First-principles data

r²SCAN+U+rVV10 predicts that K3Fe4Cl12 [Pm, no. 6] (remark: the magnetic order is undecided) has a largest atomic moment of 3.90 μB, a magnetisation of 0.19 T, a size of the spin polarisation at Fermi level of 59 % and a lead of parallel spins over the best other order of -2 meV per magnetic atom.
r²SCAN+U+rVV10 predicts that CoPO3F [P63mc, no. 186] has a largest atomic moment of 2.65 μB, a magnetisation of 0.00 T and a lead of parallel spins over the best other order of -3 meV per magnetic atom.
r²SCAN+U+rVV10 gives Ca2Mn2AsCl5 [P-3m1] a largest atomic moment of 4.21 μB and a magnetisation of 0.00 T.
r²SCAN gives Li10Ge5IrO18 [C2, no. 5] a largest atomic moment of 1.00 μB, a magnetisation of 0.00 T, a size of the spin polarisation at Fermi level of 0.0 % and a lead of parallel spins over the best other order of -18.9 meV per magnetic atom.
r²SCAN gives Sc3Co4Al [R-3m, no. 166] a largest atomic moment of 0.96 μB, a magnetisation of 0.00 T and a size of the spin polarisation at Fermi level of 0.0 %.
r²SCAN predicts that Mn2FePd3Sb3 [Imm2, no. 44] has a largest atomic moment of 4.26 μB, a magnetisation of 0.85 T, a size of the spin polarisation at Fermi level of 73 % and a lead of parallel spins over the best other order of 65 meV per magnetic atom.
r²SCAN gives MnRhIr [Pnma] a largest atomic moment of 3.55 μB, a magnetisation of 0.00 T, a size of the spin polarisation at Fermi level of 0.0 % and a lead of parallel spins over the best other order of -165 meV per magnetic atom.
r²SCAN+D4 gives O [Fmmm, no. 69] a largest atomic moment of 0.55 μB, a magnetisation of 0.00 T and a lead of parallel spins over the best other order of -28 meV per magnetic atom.
r²SCAN+U+rVV10 predicts that Rb2NaCrF5 [P4/mmm] has a largest atomic moment of 2.86 μB, a magnetisation of 0.00 T and a lead of parallel spins over the best other order of -37 meV per magnetic atom.
GGA-PBE predicts that RbGd2AuO5 [P4/mbm, no. 127] has a largest atomic moment of 6.78 μB, a magnetisation of 0.00 T and a lead of parallel spins over the best other order of -4 meV per magnetic atom.
r²SCAN predicts that LiCoPdF6 [P-31c, no. 163] has a largest atomic moment of 1.39 μB, a magnetisation of 0.00 T and a lead of parallel spins over the best other order of -135 meV per magnetic atom.
r²SCAN+U predicts that KCoO2 [P21, no. 4] has a largest atomic moment of 2.70 μB, a magnetisation of 0.00 T and a lead of parallel spins over the best other order of -181.5 meV per magnetic atom.